Compound & Symmetry & Case & Method & Remark & ΔE_sub [eV] \\
\hline
ZnCuAgY3Mg3 & P3 & tin on the zinc site, 1 in 6 & DFT (LDA) & doubtful: it includes the strain energy of another functional's geometry & -1.2 \\
GeSi7 & R-3m & antimony on the silicon site (next to 6 Si), 1 in 28 & DFT-PBEsol & - & 0.3 \\